Calculated properties

compound  case  functional  remark  result
bare Cu(111)  B atom (bonded to 3 H, and to 3 Cu of the surface) of intact adsorbed BH3, coverage 1.14 per nm²  RPBE ΔSCF on r2SCAN+rVV10 geometries  not checked against measurements  B 1s BE shift from B with 3 bonded H neighbors in BH3 vapor (WF of the adsorbate-free surface added) -5.40 eV
amorphous SiO2 with 4.1 OH per nm²  reaction C2H5O* → C2H4 + OH* at a full inhibitor layer of ethanol (bound by EtOH + OH* → C2H5O* + H2O; 3.4 per nm²), 1.45 nm² cell  transition-state theory on optB88-vdW//r2SCAN+rVV10  r2SCAN+rVV10 missed its lab check on layers' densities and losses; one patch of a glass that a learned potential made; the slab has a lower form; with estimated vibrations  log10 k_fwd (k_fwd in s⁻¹) at 250 °C -9.0